| Compound | Theory | Remark | d(Zn)_min at the bottom of the step [Å] | Bader partial charge at the base of the step [e] | Magnitude of the Hirshfeld spin moment at the step's foot [μ_B] |
|---|---|---|---|---|---|
| a single Mo adatom at an A step (with a square microfacet) of Zn(0001) | r²SCAN+rVV10 | the adatom is metastable, as it's lower once it enters or rearranges the surface; the adatom is partly embedded, or the surface buckles under it; probably depends on the cell's size; functionals disagree on its spin | 2.42 | 0.26 | 1.06 |